DFT results

Calculations on hexagonal WMoN2 (space group P6_3/mmc) (+3% biaxial strain parallel to (0001), zero out-of-plane strain) with GGA-PBEsol yield a mean density of states in a window of roughly ±0.2 eV centred on EF of 0.386 states/eV per atom, an E(ε) − E(0) of 46.12 meV atom⁻¹ and a mean in-plane stress σ∥ (positive = tensile) of 23.38 GPa.
With LDA, we obtain for open-framework silicon (Si24) a ΔE relative to I-43m of 1.71 meV atom⁻¹.